{"formula": "low-density amorphous structure of InGaZnO4 at 5.53 grams per cubic centimetre", "case": "In atom (bonded to 4 O; to 5 O without the defect; 2.64 Å from the defect) at an O vacancy holding one H (charge +1; as H on metal; the missing O was bonded to 3 In and 1 Ga; nearest metals Ga at 1.9 Å, In at 2.2 Å, In at 2.4 Å, In at 2.6 Å and Zn at 3.3 Å)", "xc": "r²SCAN", "remark": "not checked against measurements; a learned potential made the glass; includes a lasting rearrangement of the glass; without the cell's charged background, about 0.2 eV higher per unit of positive charge; with the core hole its sign may differ", "initial-state In 1s binding-energy shift (relative to its element's mean in the defect-free film) [eV]": 0.17, "initial-state In 1s binding-energy shift (relative to the same atom without the defect) [eV]": 0.05}